Simulation summary

optB88-vdW gives tetragonal VNa2CsO4 [I-42m] a volume per atom of 16.9 Å3/atom.
vdW-DF2 gives tetragonal Pt5Cr [P4/mmm] (-0.5% biaxial strain in the (001) plane) (remark: doubtful) a volume per atom of 16.5 Å3/atom.